tetragonal ordered Cd0.2Hg0.8S (space group I-4m2) by DFT-PBE (remark: without LO-TO splitting) => top optical phonon 257 cm-1
WMoSe2Te2 (space group P3m1) by LDA (VWN) => calculated smallest direct gap 1.116 eV
HfTiGe2O8 (space group I-4) by DFT-PBE => volume 10.2 Å³/atom
cassiterite (tin(IV) oxide), +3% biaxial strain in the (001) plane, other dimensions held by DFT-PBE (remark: without LO-TO splitting) => top optical phonon 621 cm-1; vs observed: unstrained SnO2 (rutile, P42/mnm): highest zone-centre phonon 776 cm⁻¹ (B2g Raman)